Compound & Space group & System & Theory & Result & experiment \\
\hline
Ge$_{11}$Si & Pm & As dopant on a Si site (As$_\text{Si}$), 1 in 4 & DFT-HSE06 & theoretical largest gap near E$_F$ 0.620 eV; theoretical E$_{gap}$ (HOMO-LUMO) 0.000 eV & - \\
AgZrPO$_5$ & C2/c & As dopant on a P site (As$_\text{P}$), 1 in 4 & DFT-HSE06 & theoretical largest gap near E$_F$ 4.491 eV; theoretical E$_{gap}$ (HOMO-LUMO) 4.491 eV & - \\
cotunnite HfO2 & Pnma & Cd substituting for Hf, 1 in 8 & DFT-HSE06 & theoretical largest gap near E$_F$ 4.022 eV; theoretical E$_{gap}$ (HOMO-LUMO) 0.496 eV; M$_{tot}$ per cell 2 μB; highest spin magnetic moment among all atomic sites 0.618 μB & undoped HfO2 (monoclinic, P21/c): band gap 6.0 eV (approximate) \\
Ca2PtO4 & Pbam & - & DFT-HSE06 & theoretical largest gap near E$_F$ 2.861 eV; theoretical E$_{gap}$ (HOMO-LUMO) 2.861 eV & - \\
Ag$_2$CdSnSSe$_3$ & Cm & - & HSEsol & theoretical largest gap near E$_F$ 0.695 eV; theoretical E$_{gap}$ (HOMO-LUMO) 0.695 eV & - \\
Ca$_4$IrO$_6$ & R-3c & S dopant on an O site (S$_\text{O}$), 1 in 24 & DFT (LDA) & theoretical largest gap near E$_F$ 1.938 eV; theoretical E$_{gap}$ (HOMO-LUMO) 0.000 eV & - \\
MgCd$_2$HgTe$_4$ & Pm & neutral Te-site vacancy (V$_\text{Te}$) (next to 3 Cd and 1 Mg), 32-atom cell & HLE17 & theoretical largest gap near E$_F$ 1.169 eV; theoretical E$_{gap}$ (HOMO-LUMO) 1.169 eV & - \\
In$_3$GaN$_4$ & Cm & neutral Ga interstitial (Ga$_\text{i}$), 32-atom cell & r2SCAN+D3(BJ)-ATM & theoretical largest gap near E$_F$ 0.262 eV; theoretical E$_{gap}$ (HOMO-LUMO) 0.000 eV & - \\
GaAl$_5$As$_3$Sb$_3$ & Pm & neutral As on the Al site (As$_\text{Al}$) (site 3 of 5), 48-atom cell & DFT-HSE06 & theoretical largest gap near E$_F$ 0.857 eV; theoretical E$_{gap}$ (HOMO-LUMO) 0.857 eV & - \\
Ga$_4$Al$_2$PAs$_5$ & Pm & neutral Cu interstitial (Cu$_\text{i}$), 24-atom cell & DFT-HSE06 & theoretical largest gap near E$_F$ 1.510 eV; theoretical E$_{gap}$ (HOMO-LUMO) 0.000 eV & - \\
Ba$_2$TeS$_4$ & P2$_1$/m & P dopant on a S site (P$_\text{S}$) (site 1 of 3), 1 in 16 & BLYP & theoretical largest gap near E$_F$ 0.739 eV; theoretical E$_{gap}$ (HOMO-LUMO) 0.131 eV & - \\
HfAt$_4$ & P-1 & - & HISS & theoretical largest gap near E$_F$ 2.737 eV; theoretical E$_{gap}$ (HOMO-LUMO) 2.737 eV & - \\